Simulation summary

## Pb4Sr2Te3Se3 (C2/m, monoclinic)
MACE-MPA-0 (machine-learned potential) results
shear modulus (Hill average): 20.80 GPa
Young's modulus (Hill average): 52.75 GPa
highest zone-centre vibration of the computed cell: 160.5 cm⁻¹
energy of mixing from SrPb2Te3 and SrPb2Se3 in the P-3m1 structure: 16.41 meV/atom
Poisson's ratio (Hill average): 0.268
longitudinal speed of sound in a polycrystal: 3.136 km/s

## Al2MgS2Se2 (P1, triclinic)
mBJ results
remark: doubtful
hole mass (harmonic mean over directions): 2.086 m_e

## PdTi2S6 (P-1, triclinic)
HSE06+D3 results
computed band gap: 1.1 eV

## Rh7W (Fm-3m, cubic), neutral boron at an interstitial site (B_i), 32-atom cell
r²SCAN results
largest shift of a host atom: 0.106 Å

## Mg4La6BC (C2/m)
SevenNet-0 (machine-learned potential) results
volume: 29 Å³/atom

## barium vanadium sulfide, (110) surface slab, about 11 Å thick
GGA-PBEsol results
work function: 3.4 eV

## SnGe13 (R3m, rhombohedral), neutral vacant germanium site (VGe) (site 13 of 13), 42-atom cell
r²SCAN results
remark: doubtful
net spin moment of the cell: 0.217 μB
largest spin moment on one atom: 0.028 μB

## AlZn3Zr4 (P4/mmm, tetragonal)
OFR2 results
density of states within about 0.4 eV of the Fermi level: 0.722 states/eV per atom